First-principles data

Task: estimate the PBEsol on HSE06 geometries result for an O atom occupying a C lattice site neighboring an As atom occupying a Si lattice site in 4H-CSi (4H polytype, charge +2, spin 1/2, on the hexagonal site of C and the quasi-cubic site of Si, about Cs symmetry, nucleus: As with 3 C at 1.90 Å, part of the defect and with the most spin) (remark: the isotropic part lacks core polarization; in a test radical the isotropic part was over 25% off the all-electron value).
Answer: ⁷⁵As isotropic hyperfine coupling constant a_iso 857 MHz and axial component T of the As-75 hyperfine tensor (A∥ = a_iso + 2T) 168 MHz

Task: estimate the r²SCAN on HSE06 geometries result for an As-on-Ga antisite defect in zinc-blende AsGa (charge +1, spin 1/2, about Td symmetry, nucleus: As with 4 Ga at 2.45 to 2.46 Å, 3.94 Å from the atom with the most spin, mean of 12 alike) (remark: the isotropic part lacks core polarization; in a test radical the isotropic part was over 25% off the all-electron value).
Answer: ⁷⁵As isotropic hyperfine coupling constant a_iso 21.7 MHz and axial component T of the As-75 hyperfine tensor (A∥ = a_iso + 2T) 3.21 MHz

Q: What does HSE06 give for an As interstitial in Si-I (charge 0, spin 1/2, about Cs symmetry, nucleus: As with 3 Si at 2.27 to 2.71 Å, part of the defect and with the most spin) (remark: the isotropic part lacks core polarization; in a test radical the isotropic part was over 25% off the all-electron value)?
A: The ⁷⁵As isotropic hyperfine coupling constant a_iso is 11.0 MHz and the axial component T of the As-75 hyperfine tensor (A∥ = a_iso + 2T) is 150 MHz.

Task: estimate the DD-PBE0 on HSE06 geometries result for an As atom occupying an O lattice site in wurtzite OZn (space group #186) (charge 0, spin 1/2, about Cs symmetry, nucleus: As with 4 Zn at 2.33 to 2.35 Å, part of the defect and with the most spin) (remark: the isotropic part lacks core polarization).
Answer: ⁷⁵As isotropic hyperfine coupling constant a_iso -80.9 MHz and axial component T of the As-75 hyperfine tensor (A∥ = a_iso + 2T) 207 MHz

Task: estimate the DD-PBE0 on HSE06 geometries result for a Si-site vacancy neighboring an As atom occupying a Si lattice site in α-quartz O2Si (charge 0, spin 1/2, about C1 symmetry, nucleus: As with 4 O at 1.60 to 1.73 Å, part of the defect, 3.85 Å from the atom with the most spin) (remark: the isotropic part lacks core polarization).
Answer: ⁷⁵As isotropic hyperfine coupling constant a_iso -0.51 MHz and axial component T of the As-75 hyperfine tensor (A∥ = a_iso + 2T) 0.24 MHz

Task: estimate the HSE06 result for an As atom occupying a Ga lattice site in wurtzite GaN (charge +1, spin 1/2, about C3v symmetry, nucleus: As with 4 N at 1.91 to 2.16 Å, part of the defect, 2.16 Å from the atom with the most spin) (remark: this charge is never the stable one; the isotropic part lacks core polarization; in a test radical the isotropic part was over 25% off the all-electron value).
Answer: ⁷⁵As isotropic hyperfine coupling constant a_iso 4373 MHz and axial component T of the As-75 hyperfine tensor (A∥ = a_iso + 2T) 18.0 MHz

Task: estimate the r²SCAN on HSE06 geometries result for an As atom occupying an Al lattice site in α-Al2O3 (charge -3, spin 1/2, about C1 symmetry, nucleus: As with 2 O at 1.99 to 2.01 Å, part of the defect and with the most spin) (remark: this charge is never the stable one; the isotropic part lacks core polarization; in a test radical the isotropic part was over 25% off the all-electron value).
Answer: ⁷⁵As isotropic hyperfine coupling constant a_iso -134 MHz and axial component T of the As-75 hyperfine tensor (A∥ = a_iso + 2T) 246 MHz